Within DFT (r2SCAN), tetragonal Cr3Mn in No. 123 is found to have an interband ε2 (0.5 eV) of 31, an interband ε2 (0.75 eV) of 26, an interband ε2 (1 eV) of 19, an interband ε2 (1.25 eV) of 18, an interband ε2 (1.5 eV) of 22 and an interband ε2 (2 eV) of 14.